Computed values

According to DD-PBE0 on HSE06 geometries, C on O's site next to Sc on Hf's site in HfO2 [Pca21] (charge 0, spin 1/2, on the O site with 3 Hf at a mean 2.10 Å, about C1 symmetry, nucleus: Hf with 7 O at 2.03 to 2.25 Å, 4.64 Å from the atom with the most spin) (remark: this charge is never the stable one; the electron may be partly the host's own; the isotropic part lacks core polarization) has an isotropic hyperfine coupling constant of ¹⁷⁷Hf of 10.8 MHz and a dipolar ¹⁷⁷Hf hyperfine coupling constant T (A∥ = a_iso + 2T) of 0.57 MHz.